Calculated properties

MgC2 (space group P4_2/mnm, no. 136) by r2SCAN meta-GGA → volume 13 Å³/atom